Crystal, Case, Method, Remark, Minimum Ru_ads–Ru_surf bond length [Å]
"tricarbonyl(2,3-dimethylbutadiene)ruthenium adsorbed on bare Ru(0001)", "coverage 0.99 per nm², intact", rev-vdW-DF2, "at best metastable, as a reacted form is lower in r2SCAN+rVV10", 2.77